Crystal, Symmetry, Method, Total magnetic moment per atom [Bohr magnetons per atom]
ZnBeGe2N4, I-4, r2SCAN+rVV10, 0.00